Calculations on HgAgCuSiSe2Te2 (C2) with PBEsol yield a density of states within about 0.2 eV of the Fermi level of 0.078 states/eV per atom. With r2SCAN+rVV10, we obtain for GaNi5P (P4/mmm) ((100) plane strained biaxially by +1.6%, remaining dimensions unchanged) a density of states within about 0.2 eV of the Fermi level of 0.177 states/eV per atom, an energy relative to the unstrained cell of 8.165 meV/atom and a mean in-plane stress, positive in tension of 6.995 GPa. Calculations on CuSb (P2_1/m) with LAK yield a density of states within about 0.2 eV of the Fermi level of 0.392 states/eV per atom and a mean Fermi velocity of 9.933 10⁵ m/s. With LDA, we obtain for Pt2SrB2 (Fddd) a density of states within about 0.2 eV of the Fermi level of 0.436 states/eV per atom. With r2SCAN, we obtain for Cd3Fe4Ge (P4/mmm) (cell parameters taken from Fe4Al3Ge) (remark: doubtful: it relaxed to a cell whose proportions differ from the given one's by over 8%) a density of states within about 0.2 eV of the Fermi level of 0.788 states/eV per atom, a spin polarisation near the Fermi level of -53.29 %, an elastic constant C11 of 229.3 GPa, an elastic constant C12 of 145.6 GPa, an elastic constant C13 of 247.7 GPa and an elastic constant C33 of 225.4 GPa. Calculations on Au5Fe (C2/m) with r2SCAN yield a density of states within about 0.2 eV of the Fermi level of 0.464 states/eV per atom, a spin polarisation near the Fermi level of -41.46 % and a largest spin moment on one atom of 3.278 μB. Calculations on PtCoMnV (Pmmm) with PBEsol (remark: doubtful) yield a density of states within about 0.2 eV of the Fermi level of 0.707 states/eV per atom, a mean Fermi velocity of 3.696 10⁵ m/s, a spin polarisation near the Fermi level of -5.89 %, a largest spin moment on one atom of 2.002 μB, a magnetocrystalline anisotropy (positive for an easy axis) of -0.187 meV/atom and a magnetocrystalline anisotropy per volume (positive for an easy axis) of -2.470 MJ/m³. Calculations on GaMnO3 (P6_3/mmc) with SCAN yield a density of states within about 0.2 eV of the Fermi level of 0.235 states/eV per atom, a spin polarisation near the Fermi level of 100 % and a largest spin moment on one atom of 3.903 μB. Calculations on Hf2WAl2Ga (C2/m) (+4.5% shear strain between [001] and [010]) with HSE06 yield a density of states within about 0.2 eV of the Fermi level of 0.442 states/eV per atom, an energy relative to the unstrained cell of 10.77 meV/atom and a shear stress of 4.411 GPa. Calculations on Al4CoCu5 (P4/mmm) with BEEF-vdW yield a density of states within about 0.2 eV of the Fermi level of 0.493 states/eV per atom, a spin polarisation near the Fermi level of -32.44 % and a largest spin moment on one atom of 1.305 μB. Calculations on InAg2Au2 (C2/c) with r2SCAN yield a density of states within about 0.2 eV of the Fermi level of 0.302 states/eV per atom. With WC, we obtain for Ta2MnRu3 (P4/mmm) a density of states within about 0.2 eV of the Fermi level of 0.543 states/eV per atom, a spin polarisation near the Fermi level of 15.83 % and a largest spin moment on one atom of 3.477 μB.